DFT results

crystal  system  functional  remark  result
[Sb(C2H3O2)(OH)2(H2O)] (solvent: water)  seesaw, singlet, ligand bound by 1 carboxyl O; ligand, in any protonation state: acetate  B3LYP-D4/C-PCM with no outer waters  -  Sb-O(carboxy) bond length 2.149 Å; shortest Sb–O(hydroxo) bond distance 2.006 Å; maximum Sb–OH bond distance 2.015 Å; Sb–OH2 bond length 2.635 Å
the gas-phase reaction SiCl2I2 → SiCl2 + I2  -  r2SCAN+rVV10//PBE0-D3(BJ)  the same calculation in ωB97M-V missed its lab check on main-group barriers; the saddle lies below the separated products  activation enthalpy ΔH‡ at 298 K, one step 291.9 kJ/mol
aqueous [Al(C10H12N2O8)]⁻  octahedral, singlet, ligand bound by 2 amine N and 4 carboxyl O; ligand, in any protonation state: ethylenediaminetetraacetate  B3LYP-D4/C-PCM with 12 explicit outer waters  -  average Al–O bond distance for coordinated carboxy groups 1.877 Å; average bond distance between Al and the amine N of the ligand 2.079 Å; nHB donated to outer-shell waters 0.00; H-bond count with outer waters (solute as acceptor) 9
α-cristobalite SiO2(101) with 4.9 single silanols per nm²  C atom (in C2H6InO3; bonded to 3 H and O) of the adsorbed product of the step O-InMe2* + O3 → O-InMe(OOOMe)* (earlier: InMe3 binds at O-H and loses Me as CH4), coverage 0.61 per nm²  r2SCAN+rVV10  the product may have lower forms  internuclear distance of the carbon-hydrogen bond 1.09 Å; internuclear distance of the carbon-oxygen bond 1.43 Å; Δz above the uppermost heavy atom of the adsorbate-free surface 2.1 Å